When interstitial Ta in W2N (space group I41/amd) is calculated with PBEsol on r2SCAN geometries (remark: not checked against measurements; the host's order may not be its lowest; it pushes an atom of W off its site), the dissolution energy of Ta, referenced to bulk Ta is 7.59 eV. When the Br_i defect in TiSi2 (space group #70) (most stable configuration, Br on the site of a displaced Si atom, 5 Ti and 10 Si neighboring Br, host Si left off lattice positions, Br from HBr with H2 evolution) is calculated with RPBE on rescaled r2SCAN geometries (remark: not checked against measurements), the solution energy E_sol excluding zero-point energy is 4.80 eV and the E_sol incl. r2SCAN ZPE is 4.81 eV. When interstitial W in IrO2 (space group P42/mnm) is calculated with optB86b-vdW on r2SCAN geometries (remark: not checked against measurements; it pushes an atom of Ir off its site), the dissolution energy of W, referenced to bulk W is 2.54 eV. When Ta on Ti's site in TiAl3 (space group I4/mmm) (rich limits set by the pure elements or spontaneous vacancies, ignoring other compounds) is calculated with PBEsol on r2SCAN geometries (remark: not checked against measurements), the dissolution energy of Ta from bulk Ta (Ti-rich) is 0.25 eV and the dissolution energy of Ta from bulk Ta (Al-rich) is -1.37 eV.